DFT results

## P-62m NaO(10-10) on Fd-3m C(110)
r2SCAN+rVV10 with HSE06 band edges results
valence band offset ΔEv (positive if lower in the substrate): -1.36 eV
conduction band offset ΔEc (positive if lower in the substrate): -2.69 eV

## orthorhombic Zn2SnO4(001) [spinel (100)] covered by tetragonal ZnSnAs2(101)
r2SCAN+rVV10 with HSE06 band edges results
valence band offset ΔEv (positive if lower in the substrate): 2.79 eV
conduction band offset ΔEc (positive if lower in the substrate): 0.62 eV

## BaZrO3/PbZrO3 on LaInO3(001)
a dielectric-dependent hybrid + SOC results
remark: this method failed a lab check: barrier for electrons
conduction band offset ΔEc (positive if lower in the first layer): -0.627 eV

## hexagonal Ti5Si3(10-10)/hexagonal MgTe(11-20)
r2SCAN+rVV10 results
remark: this method failed a lab check: work of separation
separation work: 1.43 J m-2

## tetragonal Nb3B2(110)/orthorhombic YF3(010)
r2SCAN+rVV10 results
minimum interfacial distance: 2.22 Å
interface dipole: 0.82 eV

## MgIr2 on 4H-SiC(0001)
r2SCAN results
γ_int: 0.86 J m-2

## rock-salt MgO(100)/bcc Ta(100)
r2SCAN+rVV10 results
remark: an idealized interface; this method failed its lab check
inverse interface capacitance 1/Ci (ions frozen): -0.5 m²/F
ΔEOT (frozen ions): -0.2 Å

## monoclinic Pd7Se2(100)/orthorhombic Cu3Ge(100)
r2SCAN+rVV10 results
separation work: 2.54 J m-2
minimum interfacial distance: 2.40 Å
contact potential difference: 0.10 eV

## P-3m1 Sb2Te(0001) on Pnma Sb2S3(100)
r2SCAN+rVV10 results
minimum interfacial distance: 3.41 Å
interface dipole: 0.02 eV

## ZnO(10-10) with a Li overlayer
r2SCAN with HSE06 band edges results
remark: this method failed its lab check
barrier height ΦBn: -0.52 eV
barrier height ΦBp: 3.02 eV

## InAlAs2(110) with a CuGa2 overlayer
r2SCAN with HSE06 band edges results
remark: this method failed its lab check
barrier height ΦBn: 0.67 eV
barrier height ΦBp: 0.69 eV

## monolayer BiOBr on RhTe2
r2SCAN+rVV10 results
rigid work of separation: 0.225 J m-2
interfacial spacing: 3.484 Å
contact work function: 5.197 eV
VL shift on addition of the two-dimensional layer: -0.130 eV

## O interstitial at the CoSi2(001)/Si(001) interface with half an atomic plane of Co, impurity sheet density 1.69×10¹⁴ cm⁻²
HSE06 results
remark: an idealized interface; the same calculation in r2SCAN failed its lab check
electron SBH: 0.80 eV
φB,p: 0.36 eV

## cubic BP(110) covered by tetragonal Ga2AsP(112) [zincblende (110)]
r2SCAN+rVV10 with HSE06 band edges results
valence band offset ΔEv (positive if lower in the substrate): -0.03 eV
conduction band offset ΔEc (positive if lower in the substrate): -0.22 eV

## GaN(000-1) with an Ag3Sn overlayer
r2SCAN with HSE06 band edges results
remark: this method failed its lab check
barrier height ΦBn: 1.74 eV
barrier height ΦBp: 1.41 eV

## O-terminated diamond(111) with a Nb3Ge overlayer
r2SCAN results
γ_int: -4.05 J m-2

## P-4m2 AlGaAs2(001) [zincblende (100)] on Pnnm RuP2(101)
r2SCAN+rVV10 with HSE06 band edges results
valence band offset ΔEv (positive if lower in the substrate): -0.38 eV
conduction band offset ΔEc (positive if lower in the substrate): 0.32 eV

## orthorhombic YSi(010)/monoclinic Bi2In4S9(101)
r2SCAN+rVV10 results
minimum interfacial distance: 2.68 Å
interface dipole: -0.80 eV

## H-terminated diamond(111) with an YPd3 overlayer
r2SCAN results
γ_int: 0.20 J m-2

## amorphous ZrO2/IrRu interface
r2SCAN results
remark: a learned potential made the glass; this method failed a lab check: effective work function on HfO₂
effective work function: 4.679 eV

## CdS(0001) with an α-FeSi2 overlayer
r2SCAN results
γ_int: 1.46 J m-2

## amorphous SiO2/BiRu interface
r2SCAN with HSE06 band edges results
remark: a learned potential made the glass; doubtful
barrier height ΦBp: 5.325 eV

## amorphous SiO2/largely crystalline HfO2 with a mixed oxide layer of 50% Be and 50% Ho at 10.9×10¹⁴ cations/cm²
r2SCAN results
remark: a learned potential made the glass; this method failed its lab check
threshold-voltage change (ΔVTH): -0.375 V
thickness added by the inserted layer: 2.695 Å
formation energy E_f per cation (crystalline oxide reference): 0.205 eV

## cubic CdS(110) covered by cubic CuBr(110)
HSE06 results
remark: not checked against measurements
valence band offset ΔEv (positive if lower in the substrate): 1.10 eV
conduction band offset ΔEc (positive if lower in the substrate): 1.17 eV